DFT results

1. MnMg<sub>5</sub>Cl<sub>12</sub> (No. 12): r2SCAN+U+rVV10 shifted to the HSE06 gap refractive index at 589 nm (perpendicular to the ab plane) 1.73, refractive index at 589 nm (along b) 1.76, refractive index at 589 nm (along a) 1.76
2. CrVB (No. 63): r2SCAN interband ε2 (0.5 eV) 48, interband ε2 (0.75 eV) 26, interband ε2 (1 eV) 31, interband ε2 (1.25 eV) 37, interband ε2 (1.5 eV) 34, interband ε2 (2 eV) 34